First-principles data

wurtzite BeO alloyed with Zn at 16.7% of the cation sites, σ = 0, Be40Zn8O48 SQS (one configuration), homogeneous P reversal, wurtzite → h-BN-like → inverted wurtzite
functional: r2SCAN+rVV10
remark: not checked against measurements
switching barrier: 265.7 meV per formula unit
energy of the reversed state relative to the start, with the dopants left in place: 0.4 meV per formula unit

a-In-Zn-O (cation ratio In:Zn = 1:2), O atom (bonded to 2 In and 2 Zn; 3.80 Å from the defect) at interstitial H (charge +1; as a hydroxyl; nearest metals Zn at 2.5 Å, In at 2.6 Å, Zn at 2.6 Å, Zn at 2.6 Å and In at 3.0 Å)
functional: HSE06 on r2SCAN geometries
remark: such values missed their lab check; a learned potential made the glass; includes a lasting rearrangement of the glass
quadrupole coupling C_Q of ¹⁷O: -2.24 MHz

amorphous In-Ga-Zn oxide (In:Ga:Zn = 1:4:1), O atom (bonded to 3 Ga and 1 Zn at 1.85 to 2.17 Å), defect-free, quenched sample 7
functional: HSE06 on r2SCAN geometries
remark: such values missed their lab check; a learned potential made the glass
quadrupole coupling C_Q of ¹⁷O: -2.55 MHz

antipolar orthorhombic (Pbca) ZrO2 with Mg on 6.25% of the cation sites and Nb on 12.5% of the cation sites, stress-free, one quasi-random Zr26Nb4Mg2O64 cell
functional: HSE06 on r2SCAN+rVV10 geometries
remark: not checked against measurements
highest filled level relative to the polar Pca21 phase's (aligned at the anions): 0.08 eV
lowest empty level relative to the polar Pca21 phase's (aligned at the anions): -0.14 eV

amorphous In-Zn oxide (In:Zn = 5:1), In atom (bonded to 6 O; 3.73 Å from the defect) at an O vacancy (charge +2; the missing O was bonded to 1 In and 2 Zn; nearest metals In at 2.2 Å, Zn at 2.3 Å, Zn at 2.5 Å, In at 3.2 Å and In at 3.7 Å)
functional: LAK on r2SCAN geometries
remark: such values missed their lab check, which had only other elements; a learned potential made the glass
quadrupole coupling C_Q of ¹¹⁵In: -240 MHz

monoclinic ZrO2 [P21/c], Sc on Zr's site next to Ti on Zr's site, charge 0, spin 1/2, about C1 symmetry, nucleus: O with 2 Zr at 2.05 to 2.07 Å and 1 Sc at 2.12 Å, 2.69 Å from the atom with the most spin
functional: DD-PBE0 on HSE06 geometries
remark: a lower, rearranged state exists
isotropic ¹⁷O hyperfine coupling a: -8.22 MHz
axial ¹⁷O hyperfine coupling b (A∥ = a + 2b): -10.2 MHz
quadrupole coupling eQVzz/h of ¹⁷O: 1.08 MHz
net spin on the atom (in its Voronoi cell): 0.059 electrons

diamond cubic Si [Fd-3m], Sn on Si's site next to interstitial Cl, net spin 0 μB at charge +1 and 1 μB at charge 0
functional: HISS
remark: the pair isn't bound at some charges; such values missed their lab check
vertical photoionization energy (electron release from charge 0): 0.30 eV
vertical emission energy if radiative (hole capture at charge 0): 1.12 eV

amorphous WO3, reaction W-O + H2O → W-OH + H-O of one molecule with one W-O bond, at one 1.84 Å bond picked for a low product, with the attacked W bonded to 4 O, and the leaving O to 2 W at an angle of 122° to the bond
functional: r2SCAN+rVV10
remark: a learned potential made the glass; its cells are open ones, with large voids
zero-point correction to the reaction energy (from the free gas and the empty glass): 0.02 eV

low-cristobalite SiO2(101) (single-silanol coverage: 4.9 nm⁻²), band of the O-H stretch of weakly hydrogen-bonded OH bonded to Si (the higher in wavenumber of 2 such; 2 modes per cell) at the reacting site before the step O-H* + Mo(NMe2)4 → O-Mo(NMe2)3* + HNMe2, A_cell = 1.6 nm²
functional: rev-vdW-DF2
remark: not checked against measurements
infrared intensity (per cell, field normal to the surface): 5.0 km/mol

a-Ga-Zn-O (cation ratio Ga:Zn = 2:1), H atom (neighbours Ga at 1.52 Å (which has 3 O); nearest O at 2.58 and 2.83 Å; H at 2.05 Å) at an O vacancy holding two H (charge 0; as two H on metals; the missing O was bonded to 3 Ga; nearest metals Ga at 1.8 Å, Ga at 2.1 Å, Ga at 2.2 Å, Zn at 3.4 Å and Ga at 3.5 Å)
functional: r2SCAN
remark: such values missed their lab check, which had only other elements; a learned potential made the glass
quadrupole coupling C_Q of ²H: 0.085 MHz
field-gradient asymmetry η: 0.04

germanium dangling bond with two Ge neighbors and one O neighbor, near the interface between Ge(001) and GeO2, 0.9 Å into the Ge from interface 1, total charge 0, reaction: Ge-H + NH3 → Ge-NH2 + H2
functional: HSE06
remark: one path at one site in one model; the bonds that change differ from those named; an end point may not be fully relaxed; may include a change elsewhere in the stack; more than one step, with one saddle converged; not checked against measurements
reverse barrier: 1.93 eV

GaP, Ag-for-Ga substitution (Ag_Ga), μ_tot(q = 0) = 2 μB, μ_tot(q = -1) = 1 μB
functional: DD-r2SCAN
remark: the spin is unsure; from an extrapolated curve; such barriers missed their lab check, and real ones can be far lower
classical capture barrier from the configuration-coordinate curves (hole capture at charge -1): 0.40 eV

first intermediate in the aqueous cleavage of the Si-N bond of Si(SiH3)2(NH2)-NHSiH3 (a cluster model of silicon-rich nitride) by water, 3 further explicit waters, in pure water, associative path; at this point: adduct
functional: ωB97M-V/SMD//B3LYP-D4
Si-N Wiberg bond order (bond to the leaving group): 0.76
intrinsic atomic orbital charge on the central Si: 0.96 e
intrinsic atomic orbital charge on the leaving N: -1.13 e
Si-O Wiberg bond order (new bond): 0.53

antipolar orthorhombic Hf0.5Zr0.5O2 (Pbca) with 3.12 cat.% La, 3.12 cat.% Gd and charge-compensating oxygen vacancies (1.56% of O sites), stress-free, Hf15Zr15LaGdO63 SQS supercell, one configuration
functional: HSE06 on r2SCAN+rVV10 geometries
remark: not checked against measurements; 4f levels left out
calculated band gap (counting any defect levels): 5.27 eV

gas-phase dissociative ionization e⁻ + GaMe3(OMe2) → GaMe3 + Me2O⁺ + 2 e⁻
functional: CCSD(T)//ωB97X-D3(BJ)
remark: not checked against measurements
thermochemical threshold energy at 0 K: 10.51 eV

cleavage of the Zr-N bond by aqueous F⁻ in the ZrF3-NH2 cluster model of an oxidized Zr nitride surface, 3 additional explicit H₂O, etchant at 1 mol L⁻¹, path starting with binding of the new group at the metal center
functional: ωB97M-V/SMD//B3LYP-D4
remark: this method missed its lab check; the metal has fewer neighbors than in many solids, so may react far more easily than its film; the metal may hold too few waters; ωB97M-V's barriers on metals are below measured ones
Gibbs energy barrier at 25 °C (largest rise from the reactants or any minimum reached first): 47.6 kJ/mol
log10 of the Eyring rate per bond in s⁻¹ (25 °C, 1 mol/L of etchant): 4.4